Mg/β-Mo₂N(001) (single adatom, clean surface) by r2SCAN+rVV10 (remark: this method missed its lab check on metal adatoms; the slab's magnetism may be an artefact) → atomic adsorption energy with respect to the isolated atom (negative means binding) -1.861 eV
amorphous Ga-Zn oxide (Ga:Zn = 5:1), Ga atom (with a share of the trapped electrons; neighbours O at 1.87, 1.97 and 2.02 Å; nearest metal Ga at 2.54 Å; 1.78 Å from the defect) at an O vacancy holding one H (charge -1; as H on metal; the missing O was bonded to 2 Ga and 1 Zn; nearest metals Ga at 1.4 Å, Ga at 1.8 Å, Zn at 2.8 Å, Ga at 3.2 Å and Ga at 3.3 Å) by LAK on r2SCAN geometries (remark: such values missed their lab check; a learned potential made the glass; metals trap two of the electrons; the sign means little, as η is near 1) → nuclear quadrupole coupling constant C_Q of ⁷¹Ga -25.6 MHz, asymmetry parameter η of the electric field gradient tensor 0.85